First-principles data

diamond (C), substitutional nickel atom (NiC), charge +2 by GGA-PBEsol (remark: from a small supercell, whose images affect the defect strongly) -> on-site IFC of Ni (isotropic) 32.0 eV/Å²